Computed values

La1 O6 Sc1 Y2 (R3, #146) by GGA-PBE -> formation energy from the elements -3.49 eV atom⁻¹